{"compound": "calcio-olivine (C2S)", "system": "(100)-oriented surface, terminated by Ca over 2 O, from the bulk band edges", "method": "r2SCAN", "VBM depth below vacuum [eV]": 4.8}
{"compound": "orthorhombic silicon diphosphide", "space_group": "Pbam", "system": "Vac_P, 4g (0.17, 0.3, 0), in the defect's most favourable growth limit", "method": "r2SCAN+rVV10 with HSE06 band edges", "remark": "further charges may be stable", "ΔHf (EF = E_VBM + Eg/2) [eV]": 2.62}
{"compound": "Cd3BeS4", "space_group": "P-43m", "system": "Ni on Cd's site, in the growth that favours it most", "method": "r2SCAN with HSE06 band edges", "formation energy (charge +1, Fermi level at VBM) [eV]": -0.04, "formation energy (charge 0, Fermi level at VBM) [eV]": 0.44, "formation energy (charge -1, Fermi level at VBM) [eV]": 2.76}
{"compound": "cubic In₅S₈(111) surface", "space_group": "F-43m", "system": "terminated by a half-occupied layer of S over In and, on the other side, terminated by a half-occupied layer of S over 3 In", "method": "r2SCAN", "average surface energy [J m⁻²]": 0.30, "mean tensile surface stress averaged over in-plane directions [N/m]": 0.2}
{"compound": "orthorhombic CsSmSiS₄(011) surface", "space_group": "P2₁2₁2₁", "system": "terminated by a half-occupied layer of S over a half-occupied layer of Sm, S, Si, a half-occupied layer of S and S, from the bulk band edges", "method": "HSE06", "remark": "4f levels left out", "VBM depth below vacuum [eV]": 6.4}
{"compound": "orthorhombic GaTeCl", "space_group": "Pnnm", "system": "Vac_Te", "method": "r2SCAN+rVV10 with HSE06 band edges", "remark": "further charges may be stable", "ε(2+/0) − Ev [eV]": 0.74, "Ec − ε(2+/0) [eV]": 2.28, "ε(0/2-) − Ev [eV]": 2.21, "Ec − ε(0/2-) [eV]": 0.81}
{"compound": "ZnCr2O4", "space_group": "Fd-3m", "system": "(110) surface, ending in half a plane of O over half a plane of Cr, half a plane of O and ZnCrO2, from the bulk band edges", "method": "HSE06", "E_vac − E_CBM [eV]": 2.4}
{"compound": "C6H8KN5O2", "space_group": "C2/c", "system": "(100) surface, ending in H over H and H, from the bulk band edges", "method": "HSE06", "VBM depth below vacuum [eV]": 6.3}
{"compound": "hexagonal LiClO₄·3H₂O(10-10) surface", "space_group": "P6₃mc", "system": "terminated by 2 O over ClOH₂, from the bulk band edges", "method": "HSE06", "E_vac − E_CBM [eV]": 1.4}
{"compound": "Ba4Zr3TiO12", "space_group": "I4mm", "system": "O vacancy, site 2a at 0 0 -0.0", "method": "r2SCAN with HSE06 band edges", "remark": "further charges may be stable; By its imaginary polar vibration the perfect crystal would distort at 0 K, and these numbers are for the undistorted form", "ZPL (h⁺ capture at q = +1) [eV]": 3.80, "reorganization energy for hole capture by the q = +1 defect [eV]": 1.10, "average phonon energy ⟨ħω⟩ for hole trapping at a defect of charge +1 [meV]": 76, "lower bound on the HR factor for hole capture at charge +1": 14.5, "classical barrier for nonradiative hole capture in charge state +1 [eV]": 1.65, "emission peak energy for radiative hole capture in charge state +1 [eV]": 2.70}
{"compound": "Mg3ZnO4", "space_group": "P-43m", "system": "Mg vacancy, in the growth that favours it most", "method": "r2SCAN with HSE06 band edges", "formation energy (charge +4, Fermi level at VBM) [eV]": 4.53, "formation energy (charge -1, Fermi level at VBM) [eV]": 5.82, "formation energy (charge -2, Fermi level at VBM) [eV]": 8.91}
{"compound": "monoclinic MgGa₂V₃O₈", "space_group": "C2/m", "method": "r2SCAN", "formation energy from the elements [eV per atom]": -2.5}